Simulation summary

| crystal | space group | theory | remark | D(E) averaged from about 0.4 eV below to about 0.4 eV above EF [states/eV per atom] | maximum local spin moment [μB] |
|---|---|---|---|---|---|
| L11 CuNi | R-3m | LDA (VWN) | doubtful | 1.158 | 0.000 |